DFT results

r2SCAN+rVV10 predicts that the reaction O-SiH2I* + H → O-SiH2* + HI (ligand's removal by a hydrogen atom; following O-H* + SiH2I2 → O-SiH2I* + HI; the grafted Si is bonded to one O of the surface) on α-cristobalite SiO2(101) with 4.9 single silanols per nm² (1.63 nm² cell) (remark: not checked against measurements; no other adsorption site was searched) has an initial-state adsorption energy ΔE_ads (negative if energetically favourable) of -0.06 eV.
HSE06-D3(BJ)//r2SCAN+rVV10 gives the reaction BH3(g) + H* → BH2* + H2(g) (exchange with a surface group; the two bonds swap partners) at a surface Si atom on H-terminated Si(110) (slab model with a 1.25 nm² lateral cell) (remark: not checked against measurements) a binding energy before reaction (negative if bound) of -0.88 eV, a reaction energy from separated reactants to separated products of 0.07 eV, an energy of the adsorbed products relative to the separated reactants, before desorption of 0.01 eV and an E_des of the gaseous product of 0.06 eV.